Computed values

Calculations on a shorted capacitor of polar (Pca21) Hf0.5Zr0.5O2 (111) between Ru(0001) electrodes (6 cation planes thick, ordered alloy, hcp Ru strained to fit the film, abrupt single-domain model, polarization counted from cubic fluorite, with 1/4 O removed for each outermost cation at its top interface, polarized toward the top interface) with LDA on r2SCAN+rVV10 geometries (remark: not checked against measurements; includes any change in the interface's reconstruction) yield a formation energy of the O-deficient interface from the stoichiometric one, referenced to O2 at 0 K without correction of 4.23 eV per O removed.